DFT results

compound, symmetry, functional, E_f [eV/atom]
Na4PuO5, I4/m, r²SCAN, -2.27
triclinic C26H26S2, "P-1, triclinic", r²SCAN+rVV10, -0.06
Ti5NbFe4, P4/mmm, r²SCAN, -0.16
Rb2IF, P4/nmm, r²SCAN+rVV10, -2.31
TlHgAsS3, Cmce, r²SCAN+rVV10, -0.30
tetragonal Co2 Mg1 Si1, "P4/mmm, tetragonal", r²SCAN, -0.21
triclinic C6H8Cu2Mo3N6O10, "P-1, triclinic", r²SCAN+rVV10, -0.78
monoclinic Cl1 Cs1 O5 Se1 U1, "P21/c, monoclinic", r²SCAN, -2.24
monoclinic As2 In1 K2, "C2/m, monoclinic", r²SCAN+rVV10, -0.53
rhombohedral ordered AgIn0.5Ga0.5, "R3m, rhombohedral", r²SCAN, 0.05
tetragonal Ga1 Nb1 Zn2, "P4/mmm, tetragonal", r²SCAN, -0.31
orthorhombic Ag5 Ba1 Se4, "Immm, orthorhombic", r²SCAN+rVV10, -0.49
monoclinic Cl6 K3 Pm1, "P21/c, monoclinic", r²SCAN+rVV10, -2.48
triclinic Ca1 Fe1 O7 P2, "P-1, triclinic", r²SCAN+U, -2.65
triclinic Br2 Sc1 Se2, "P-1, triclinic", r²SCAN+rVV10, -1.28
rhombohedral Bi2 Na1 O6 Rh1, "R3, rhombohedral", r²SCAN, -1.22
Na2CdSnBr6, R3, r²SCAN+rVV10, -1.25
C20H25NO4, P1, r²SCAN+rVV10, -0.23
Rb4CdF6, R-3c, r²SCAN, -2.80
monoclinic Ag2 I6 Rb2 Sr1, "C2/m, monoclinic", r²SCAN+rVV10, -1.19
orthorhombic Ga5 Ir2 Sc5, "Immm, orthorhombic", r²SCAN, -0.81
monoclinic Ag1 F8 Ni2 Zn1, "C2/m, monoclinic", r²SCAN+U, -2.10
triclinic Cl2 Cs1 N2 O6, "P-1, triclinic", r²SCAN, -0.51
LaPS, Pnma, r²SCAN, -1.84
rhombohedral Eu2 Re6 S11, "R-3c, rhombohedral", r²SCAN, -1.00
rhombohedral Pu1 Rb3 Te8 Y3, "R-3m, rhombohedral", r²SCAN+rVV10, -1.53
monoclinic Ga4 In3 Mg2, "C2/c, monoclinic", r²SCAN, 0.01
tetragonal B2 La3 N3 Pd2, "I4/mmm, tetragonal", r²SCAN, -1.21
Co3InSn5, P6/mmm, r²SCAN, 0.15
HfPt2Cu, I4/mmm, r²SCAN, -0.92
monoclinic Rb2 Te3 Zr1, "C2/c, monoclinic", r²SCAN+rVV10, -1.21
orthorhombic ordered Cs0.5Li0.5GdO2, "Cmcm, orthorhombic", r²SCAN, -2.96